First-principles data

r2SCAN ΔSCF on r2SCAN+rVV10 geometries run on OH-terminated amorphous HfO2 (6.7 OH nm⁻²), surface Hf atom (bonded to 6 O, and to F of the adsorbate; 1.4 Å below the adsorbate-free surface's top heavy atom) beside intact adsorbed hexafluoroacetylacetone (enol), coverage 0.84 per nm² (remark: its lab check passed, but had no case like this; one small patch, and a learned potential made the glass; at best metastable, as a reacted form is lower; a bond of the surface opens; less sure for a transition metal in a compound) finished: Hf 4f7/2 core-level shift with respect to the substrate line = 0.91 eV, initial-state contribution to the substrate-referenced hafnium 4f7/2 binding-energy shift = 0.57 eV, screening component of the substrate-referenced hafnium 4f7/2 binding-energy shift = 0.34 eV
ωB97M-V//r2SCAN+rVV10 run on H2 adsorbed on the (0001) face of β-Si3N4 carrying 6.0 × 10¹⁴ cm⁻² OH and 6.0 × 10¹⁴ cm⁻² NH, coverage 0.67 per nm², intact (remark: not checked against measurements; the surface is metastable, as it has a lower form) finished: adsorption energy (negative if bound) = -0.08 eV
rev-vdW-DF2 run on cyclic adsorbate cyclo[CH2CH2CH2CH2CH2CH2] on a Mo(111) slab (remark: this method missed its lab check) finished: adsorption energy E_ads (negative = bound) = -0.60 eV, ΔEf [CH4(g)/H2(g) reference] = 3.21 eV
r2SCAN+rVV10//rev-vdW-DF2 run on SiF4* → SiF3* + F* on the Si-terminated (10-11) surface of hexagonal MoSi2 (remark: not checked against measurements) finished: ΔE_rxn (species adsorbed separately) = -0.29 eV
HSE06 (partly with r2SCAN force constants) + T-matrix and Boltzmann transport run on 3C-SiC [F-43m], Be on C's site, charge +4, Be relaxed off the site, like an interstitial beside a vacancy, no free-carrier scattering, 1e20 defects/cm³ (remark: the same calculation in r2SCAN missed its lab check on dopants that give free carriers; the defect's scattering is probably a little low; from a small supercell, whose images affect the defect strongly) finished: mean inverse phonon lifetime at 2 THz from defect-induced force-constant changes alone = 0.31 ns⁻¹, mean inverse phonon lifetime at 3 THz from defect-induced force-constant changes alone = 2.0 ns⁻¹, mean inverse phonon lifetime at 4 THz from defect-induced force-constant changes alone = 10 ns⁻¹, mean inverse phonon lifetime at 6 THz from defect-induced force-constant changes alone = 280 ns⁻¹, mean inverse phonon lifetime at 8 THz from defect-induced force-constant changes alone = 150 ns⁻¹, mean inverse phonon lifetime at 12 THz from defect-induced force-constant changes alone = 150 ns⁻¹
TASK run on O vacancy near the interface of monoclinic HfO2 with its (001) face on amorphous SiO2, 0.5 Å into the monoclinic HfO2 from interface 2 (remark: one site in one model; includes a wider rearrangement of the stack; the same calculation in HSE06 missed its lab check) finished: trap level Et(+2/+1) above EV of monoclinic HfO2 = 2.77 eV, trap level Et(+1/0) above EV of monoclinic HfO2 = 3.41 eV
rev-vdW-DF2 run on TiI* on TiSi2(131) (C54 phase, Si/Ti termination, cell with a < b < c) (remark: this method missed its lab check) finished: formation energy (reference species: Ti(s), HI(g), H2(g)) = -2.49 eV
HSE06 (partly with r2SCAN force constants) + T-matrix and Boltzmann transport run on zinc blende Ge0.5Si0.5, interstitial Li (Li_i), ordered model, charge +1, no free-carrier scattering, 1e20 defects/cm³ (remark: the same calculation in r2SCAN missed its lab check on dopants that give free carriers; the real, disordered material conducts heat much less well) finished: lattice thermal conductivity suppression (1 − κL/κL,0) at 300 K = 16 %, 300 K thermal resistivity rise due to defects = 1.5 m K/kW
PW6B95-D3(BJ)//ωB97X-D3(BJ) run on the gas-phase ligand exchange CoCp2 + AlCl3 → CoCpCl + AlCpCl2 (remark: not checked against measurements; spin-contaminated) finished: transition-state enthalpy at 298 K (relative to the separated reactants, doublet path, step 2 of 2) = -26.8 kJ/mol
GGA-PBEsol run on polar orthorhombic (space group No. 29) HfO2 with Ce on 12.5% of cation sites, the dopants arranged to fill adjacent cation planes normal to c in turn, stress-free, Hf28Ce4O64 cell, uniform polarization reversal through the tetragonal structure (remark: the same calculation in r2SCAN+rVV10 missed its lab check; real films switch at far lower fields) finished: intrinsic coercive field from the maximum slope of the switching path, forward = 12.1 MV/cm, theoretical intrinsic coercivity from the steepest slope of the polarization-reversal path, backward = 12.0 MV/cm
HISS run on low quartz (silica), substitutional Te impurity at the O site (Te_O), net spin 1 μB at charge +1 and 0 μB at charge 0 (remark: this method missed its lab check) finished: (+1/0) thermodynamic transition level above the valence band edge = 3.51 eV, donor ionization energy (+1/0) = 5.46 eV
DFT-LDA run on wurtzite Al0.67Sc0.33N co-doped with Hf on 2.08% of cation sites and C on 2.08% of anion sites, stress-free, one quasi-random Al31Sc16HfCN47 cell (remark: not checked against measurements) finished: a-axis lattice constant = 3.270 Å, c-axis lattice constant = 4.880 Å
rev-vdW-DF2 run on iPrOH adsorbed on bare NiSi(010), in the setting Pnma, whose b is the shortest axis, coverage 0.89 per nm², intact (remark: the thin slab distorts; the surface is metastable, as it has a lower form) finished: shortest bond length between an O atom of the adsorbate and an Si atom of the surface = 1.88 Å
HSE06 on r2SCAN geometries run on a-InGaZnO4 (cooling rate 270 K/ps), O atom (bonded to 1 In and 2 Ga at 1.87 to 2.23 Å), defect-free, quenched sample 1 (remark: such values missed their lab check; a learned potential made the glass) finished: C_Q(¹⁷O) = 3.93 MHz
HSE06 on r2SCAN geometries run on amorphous In-Ga-Zn oxide (In:Ga:Zn = 1:3:2), Ga atom (bonded to 4 O at 1.82 to 1.86 Å), defect-free, quenched sample 5 (remark: such values missed their lab check; a learned potential made the glass) finished: C_Q(⁷¹Ga) = 16.9 MHz
DFT-LDA run on wurtzite AlN containing 16.7 at.% gadolinium relative to total cations, (0001) film at +2% biaxial strain, one quasi-random Al40Gd8N48 cell, single domain (remark: not checked against measurements) finished: piezoelectric tensor component e33 = 2.20 C/m², piezoelectric tensor component e31 = -0.67 C/m², piezoelectric tensor component e15 = -0.29 C/m², e31,f = -1.66 C/m²
RPBE//rev-vdW-DF2 run on the reaction AlH(Cp)* → Al(Cp)* + H* on Al-terminated γ-TiAl(110) finished: forward barrier Ea,fwd, referenced to the adsorbed reactant = 0.51 eV
HSE06 on r2SCAN geometries run on amorphous mixed oxide of indium, gallium and zinc in the atomic proportions 2:1:1, In atom (bonded to 5 O; to 6 O without the defect; 2.20 Å from the defect) at an O vacancy (charge 0; the missing O was bonded to 2 In, 1 Ga and 1 Zn; nearest metals Ga at 1.7 Å, In at 2.0 Å, In at 2.2 Å, Zn at 2.2 Å and Zn at 3.1 Å) (remark: such values missed their lab check, which had only other elements; a learned potential made the glass; it may ionize in a larger cell) finished: ¹¹⁵In nuclear quadrupole coupling constant (C_Q) = -146 MHz
LAK on r2SCAN geometries run on amorphous mixed oxide of indium, gallium and zinc in the atomic proportions 5:1:6, O atom (bonded to 2 In and 1 Ga; 3.64 Å from the defect) at an O vacancy holding one H (charge +1; as H on metal; the missing O was bonded to 4 In; nearest metals In at 1.9 Å, In at 2.3 Å, In at 2.3 Å, In at 2.4 Å and In at 3.8 Å) (remark: such values missed their lab check; a learned potential made the glass) finished: C_Q(¹⁷O) = 3.44 MHz
rev-vdW-DF2 run on SiH2Cl2 adsorbed on Si-terminated IrSi(011) (axes b < a < c) (remark: this method missed its lab check on binding energies; some starts fell apart, so it may be short-lived) finished: adsorption free energy in the harmonic approximation at 200 °C and 10 Pa = 0.73 eV, adsorption free energy in the harmonic approximation at 300 °C and 10 Pa = 0.96 eV, adsorption free energy in the harmonic approximation at 400 °C and 10 Pa = 1.19 eV
r2SCAN+rVV10 run on H-passivated Si(110) slab, one H per top Si atom, with 1.6 HCl per square nanometre adsorbed on it, reaction HCl(g) → HCl(surface, split or whole), 1.25 nm² cell (remark: this method missed its lab check on metals; a rebuilt layer, which a real surface needn't reach) finished: mean energy change of the reaction on going from zero to this coverage = -0.69 eV, mean energy of reaction for raising the coverage from 0.8 per nm² to this value = -0.92 eV
ωB97M(2)//PBE0-D3(BJ) run on gas-phase reaction Zr(NEt2)(OMe)3 → Zr(NHEt)(OMe)3 + C2H4 (remark: not checked against measurements) finished: enthalpy of activation at 298 K (one step) = 275.2 kJ/mol
RPBE//rev-vdW-DF2 run on the reaction CNH* → NH* + C* on Co/Si-terminated CoSi2(110) finished: forward barrier Ea,fwd, referenced to the adsorbed reactant = 1.45 eV
ωB97M-V/SMD//B3LYP-D4 with 12 explicit outer waters plus a DLPNO-CCSD(T) correction found without them run on solution equilibrium C8H6O4 ⇄ C8H5O4⁻ + H⁺ (solvent: water), ligand, in any protonation state: phthalate (remark: the method's mean absolute error on like measurements is 1.0 log units) finished: pKa (25 °C) = 3.2
B2GP-PLYP-D3(BJ)//ωB97X-D3(BJ) run on gas-phase EI fragmentation pathway Fe(CO)(NO)2 + e⁻ → [Fe(NO)2]⁺ + CO + 2e⁻ (remark: not checked against measurements) finished: minimum energy thermochemically required for the reaction at 0 K = 8.83 eV
HSE06 on r2SCAN geometries run on amorphous indium gallium oxide with an atomic In:Ga ratio of 3:1, O atom (bonded to 3 In; to 4 In without the defect; 3.07 Å from the defect) at an O vacancy holding two H (charge +2; as one H on metal and a hydroxyl; the missing O was bonded to 3 In; nearest metals In at 1.8 Å, In at 2.2 Å, In at 2.3 Å, In at 3.7 Å and In at 3.7 Å) (remark: such values missed their lab check; a learned potential made the glass; the sign means little, as η is near 1) finished: C_Q(¹⁷O) = 3.07 MHz
transition-state theory on r2SCAN+rVV10 run on GaN(11-20) (clean surface), reaction GeH4(g) → GeH3* + H* (dissociative adsorption; GeH3 goes to the Ga atom and H to the N atom) at two bonded surface atoms (bare Ga and bare N), 1.14 nm² cell (remark: this method missed its lab check on barriers) finished: log10 of the reaction rate per free site (s⁻¹) from the gas phase at 1 Torr and 700 °C = 2.2, log10 of the reaction rate per free site (s⁻¹) from the gas phase at 1 Torr and 900 °C = 2.5, log10 of the reaction rate per free site (s⁻¹) from the gas phase at 1 Torr and 1100 °C = 2.6, log10 surface reaction rate constant (s⁻¹, from the adsorbed state, 700 °C) = 9.3, log10 surface reaction rate constant (s⁻¹, from the adsorbed state, 900 °C) = 9.8, log10 surface reaction rate constant (s⁻¹, from the adsorbed state, 1100 °C) = 10.2
rev-vdW-DF2 run on CH3Cl* on Al/Ir-terminated IrAl(110) finished: closest Cl(ads)–Ir(surf) contact = 2.56 Å, length of the longest C-H bond within the adsorbed species = 1.10 Å, internal C-Cl bond length of the adsorbate = 1.81 Å
r2SCAN with HSE06 band edges run on ordered In0.125Al0.875N [Cm], substitutional Hf impurity at the In site (Hf_In), an ordered alloy (remark: a further charge may be stable; this method missed its lab check) finished: maximum stable charge state, q_max = 1 e, q_min (lowest stable charge state) = 0.00 e
GGA-PBEsol run on nickel monoaluminide [Pm-3m], random distribution of interstitial oxygen, 11.8 per 100 lattice sites finished: ρ = 5.75 g/cm^3, volume change relative to the perfect crystal with the same number of lattice sites (uncertainty at least 0.5 percentage points) = 10.5 %
PBEsol (partly with r2SCAN force constants) + T-matrix and Boltzmann transport run on monoclinic ZrO2 [P21/c], vacancy on O's site, threefold O site, charge +2, no free-carrier scattering, 1e20 defects/cm³, averaged over directions (remark: the same calculation in r2SCAN missed its lab check on dopants that give free carriers; the defect's scattering is probably a little low; the host's anharmonic force constants fit less well than usual; a lower structure may have been missed; this charge state may not be the stable one) finished: κ_lat at 300 K with boundary scattering (L = 20 nm) = 4.50 W/mK, κ_lat at 300 K with boundary scattering (L = 100 nm) = 6.41 W/mK, κ_lat at 300 K with boundary scattering (L = 1000 nm) = 8.36 W/mK
CCSD(T)//PBE0-D3(BJ) run on gas-phase reaction ScCp2(vinyl) → ScCp2 + vinyl (remark: not checked against measurements) finished: bond dissociation enthalpy at 298 K = 314.5 kJ/mol